Calculated properties

Within G0W0@ωB97X-D3(BJ)//ωB97X-D3(BJ), gaseous RuFCl (name: chlorofluororuthenium) (remark: not checked against measurements) is found to have a binding energy of occupied level 1 (counted from the highest, with levels of like energy grouped) of 10.3 eV, a binding energy of occupied level 2 (counted from the highest, with levels of like energy grouped) of 10.4 eV, a binding energy of occupied level 3 (counted from the highest, with levels of like energy grouped) of 10.9 eV, a binding energy of occupied level 4 (counted from the highest, with levels of like energy grouped) of 11.8 eV, a binding energy of occupied level 5 (counted from the highest, with levels of like energy grouped) of 12.3 eV and a binding energy of occupied level 6 (counted from the highest, with levels of like energy grouped) of 12.7 eV.